At the PBE0-D3(BJ)//ωB97X-D3(BJ) level, the gas-phase reaction e + WCl3(NH2) → NH2⁺ + WCl3 + 2e (remark: not checked against measurements) shows a thermodynamic energy threshold E_thr at 0 K of 14.64 eV.
At the PBE0-D3(BJ)//ωB97X-D3(BJ) level, the gas-phase dissociative ionization e⁻ + GaMe(nPr) → Ga(nPr)⁺ + CH3 + 2 e⁻ (remark: not checked against measurements) shows a thermodynamic energy threshold E_thr at 0 K of 8.65 eV.
At the PBE0-D3(BJ)//ωB97X-D3(BJ) level, the gas-phase dissociative ionization e⁻ + W(CO)4(CNMe) → W(CO)4⁺ + CNMe + 2 e⁻ (CNMe: methyl isocyanide) (remark: not checked against measurements) shows a thermodynamic energy threshold E_thr at 0 K of 10.47 eV.
At the B2GP-PLYP-D3(BJ)//ωB97X-D3(BJ) level, dissociative ionization of gaseous AsO2H into As(O)H + O⁺ + 2 e⁻ by electron impact (remark: not checked against measurements) shows a thermodynamic energy threshold E_thr at 0 K of 17.23 eV.
According to PBE0-D3(BJ)//ωB97X-D3(BJ), the gas-phase dissociative electron attachment e⁻ + InCpCl2 → InCpCl⁻ (rearranged) + Cl (remark: not checked against measurements) has a thermodynamic energy threshold E_thr at 0 K of 0.64 eV.
At the r2SCAN-D4//ωB97X-D3(BJ) level, the gas-phase dissociative ionization e⁻ + Zr(CH2SiMe3)Cl3 → ZrCl3 + CH2SiMe3⁺ (rearranged) + 2 e⁻ (remark: not checked against measurements) shows a thermodynamic energy threshold E_thr at 0 K of 9.57 eV.
According to r2SCAN-D4//ωB97X-D3(BJ), the gas-phase dissociative electron attachment e⁻ + SnMe3(SiMe3) → SnMe2(SiMe3)⁻ + CH3 (remark: not checked against measurements) has a thermodynamic energy threshold E_thr at 0 K of 1.03 eV.
According to ωB97M-V//ωB97X-D3(BJ), the gas-phase dissociative electron attachment e⁻ + BCl2(StBu) → BCl2⁻ + StBu (remark: not checked against measurements) has a thermodynamic energy threshold E_thr at 0 K of 3.04 eV.
According to B2GP-PLYP-D3(BJ)//ωB97X-D3(BJ), the gas-phase dissociative ionization e⁻ + Rh(CO)(PMe3) → Rh(CO) + PMe3⁺ + 2 e⁻ (remark: not checked against measurements) has a thermodynamic energy threshold E_thr at 0 K of 9.67 eV.
According to r2SCAN-D4//ωB97X-D3(BJ), the gas-phase reaction e + V(NH2)4 → NH2⁺ + V(NH2)3 + 2e (remark: not checked against measurements) has a thermodynamic energy threshold E_thr at 0 K of 14.50 eV.
At the PBE0-D3(BJ)//ωB97X-D3(BJ) level, the gas-phase dissociative electron attachment e⁻ + GaPhCl2 → GaPhCl + Cl⁻ (remark: not checked against measurements) shows a thermodynamic energy threshold E_thr at 0 K of 0.84 eV.
At the ωB97M-V//ωB97X-D3(BJ) level, dissociative electron attachment to gas-phase SiH3(CF3) producing SiH3⁻ and CF3 (remark: not checked against measurements) shows a thermodynamic energy threshold E_thr at 0 K of 2.27 eV.